Simulation summary

HSE06-D3(BJ)//r2SCAN+rVV10 with a ωB97M-V cluster correction predicts that the etch step (*Ge)2(*GeBr)GeBr + MeOH(g) → (*Ge)2(*GeBr)Ge(OCH3) + HBr(g) (MeOH replacing Br) on Br-terminated Ge(100)-(2×1) (one Br per dimer atom) (supercell cross-section 1.28 nm²) (remark: r2SCAN+rVV10 missed its lab check on barriers; the saddle may be that of another motion) has an activation barrier (from the adsorbed state) of 1.11 eV, a transition-state energy (relative to the separated reactants) of 0.90 eV, a reverse barrier (from the adsorbed products) of 0.45 eV and an overall barrier (largest rise from any state to a later one, desorption included) of 1.11 eV.